## Pt (platinum) (space group #225), He in an interstitial site at the intrinsic (111) stacking fault
DFT-r2SCAN results
nearest-neighbor distance of He at the most stable fault site: 2.012 Å
Q_Bader(He), far from the fault: -0.10 e
shortest bond length of He in the bulk-like region away from the fault: 2.131 Å